GGA-PBEsol run on AgCoNbNi3 (No. 160) finished: density of states within about 0.4 eV of the Fermi level = 0.905 states/eV per atom, shear modulus (Hill average) = 107.3 GPa, Young's modulus (Hill average) = 278.1 GPa, highest zone-centre vibration of the computed cell = 408.1 cm⁻¹, energy of mixing from NbAgCo4 and NbAgNi4 in the F-43m structure = 8.577 meV/atom, Poisson's ratio (Hill average) = 0.295
MS2 run on BaZn (No. 166) finished: density of states within about 0.4 eV of the Fermi level = 1.054 states/eV per atom, energy relative to the CsCl type structure = -62.31 meV/atom
GAM run on LaNNiO (No. 47) finished: density of states within about 0.4 eV of the Fermi level = 0.642 states/eV per atom
HSE06 hybrid DFT run on IrPb (No. 63) finished: density of states within about 0.4 eV of the Fermi level = 0.358 states/eV per atom, highest zone-centre vibration of the computed cell = 171.4 cm⁻¹
HSE06 hybrid DFT run on C6NbSi5 (No. 156) finished: density of states within about 0.4 eV of the Fermi level = 0.145 states/eV per atom
HSE06 hybrid DFT run on Au3Cu3Hf3Ti2Zr (No. 35) finished: density of states within about 0.4 eV of the Fermi level = 0.424 states/eV per atom, energy of mixing from HfTiAuCu and HfZrAuCu in the P4mm structure = 9.243 meV/atom
r2SCAN+SOC run on Zr4Mo4Al3Ga (Amm2) finished: density of states within about 0.4 eV of the Fermi level = 0.505 states/eV per atom
optB88-vdW run on ordered Ba0.5Sr0.5MgSi0.5Ge0.5 (No. 44) finished: density of states within about 0.4 eV of the Fermi level = 0.155 states/eV per atom
r2SCAN meta-GGA run on FeIr3 (No. 123), +1.5% isotropic strain within the (001) plane finished: density of states within about 0.4 eV of the Fermi level = 0.928 states/eV per atom, highest zone-centre vibration of the computed cell = 215.4 cm⁻¹, largest spin moment on one atom = 3.256 μB, energy relative to the unstrained cell = 8.164 meV/atom, mean in-plane stress, positive in tension = 6.197 GPa
DFT-LDA run on AuHfInPd (No. 44) finished: density of states within about 0.4 eV of the Fermi level = 0.426 states/eV per atom
r2SCAN meta-GGA run on Al4Co6MnV (No. 139) (remark: doubtful) finished: density of states within about 0.4 eV of the Fermi level = 0.391 states/eV per atom, spin polarisation near the Fermi level = 51.83 %, highest zone-centre vibration of the computed cell = 399.8 cm⁻¹, largest spin moment on one atom = 3.248 μB, energy of mixing from MnCo3Al2 and VCo3Al2 in the P4/mmm structure = -23.78 meV/atom
DFT-LDA run on AuIn2Pd (No. 71) finished: density of states within about 0.4 eV of the Fermi level = 0.263 states/eV per atom
r2SCAN meta-GGA run on C7Si9 (R3m) finished: density of states within about 0.4 eV of the Fermi level = 0.208 states/eV per atom
GGA-PBEsol run on Ca2O2Br3 (C2/m) finished: density of states within about 0.4 eV of the Fermi level = 0.445 states/eV per atom, shear modulus (Hill average) = 7.13 GPa, Young's modulus (Hill average) = 18.52 GPa, highest zone-centre vibration of the computed cell = 1113 cm⁻¹, Poisson's ratio (Hill average) = 0.298, longitudinal speed of sound in a polycrystal = 2.707 km/s
HSE06 hybrid DFT run on LaO12Ta2Y4 (No. 8) (remark: doubtful: a missing or small moment may come from starting with too little spin, or none) finished: density of states within about 0.4 eV of the Fermi level = 0.061 states/eV per atom
r2SCAN+D3(BJ) run on HfPt4Se9Te (No. 156) finished: density of states within about 0.4 eV of the Fermi level = 0.210 states/eV per atom
rev-vdW-DF2 run on Ag2FeS4V (No. 38) (remark: not the ground state) finished: density of states within about 0.4 eV of the Fermi level = 0.670 states/eV per atom, spin polarisation near the Fermi level = 25.03 %, largest spin moment on one atom = 2.827 μB
optB88-vdW run on Ag3AlSn2Sr6 (No. 5) finished: density of states within about 0.4 eV of the Fermi level = 0.705 states/eV per atom
r2SCAN+SOC run on BaCa3Sr2 (No. 123) finished: density of states within about 0.4 eV of the Fermi level = 1.407 states/eV per atom
optB88-vdW run on Hf2Ta3Ti6Zr (No. 65), constrained to the Hf2ZrTa3Mn6 lattice finished: density of states within about 0.4 eV of the Fermi level = 1.374 states/eV per atom
HSE06 hybrid DFT run on Cu2OS (No. 69) (remark: doubtful: it relaxed to a cell whose proportions differ from the given one's by over 8%) finished: density of states within about 0.4 eV of the Fermi level = 0.194 states/eV per atom, highest zone-centre vibration of the computed cell = 575.9 cm⁻¹, energy of mixing from CuO and CuS in the P42/mmc structure = 74.94 meV/atom
r2SCAN meta-GGA run on rhombohedral perovskite LaNiO3 finished: density of states within about 0.4 eV of the Fermi level = 0.116 states/eV per atom, spin polarisation near the Fermi level = 92.81 %, largest spin moment on one atom = 1.006 μB
HSE06 hybrid DFT run on Ru6Sn3TaZr2 (No. 65) finished: density of states within about 0.4 eV of the Fermi level = 0.348 states/eV per atom
r2SCAN meta-GGA run on AuCuInY (No. 44) finished: density of states within about 0.4 eV of the Fermi level = 0.361 states/eV per atom, highest zone-centre vibration of the computed cell = 173.7 cm⁻¹